Calculated properties

AlLaPt (P4/nmm) | r2SCAN | ρλ along the c-axis: 26.18 10⁻¹⁶ Ω m²
Hf4SiP (I422) | r2SCAN | ρλ along the c-axis: 9.708 10⁻¹⁶ Ω m²
CaPdCuGa2 (I-4m2) | r2SCAN | ρλ along the c-axis: 12.87 10⁻¹⁶ Ω m²
Ti2AgNiAl2 (P-6m2, no. 187) | r2SCAN | ρλ along the c-axis: 4.362 10⁻¹⁶ Ω m²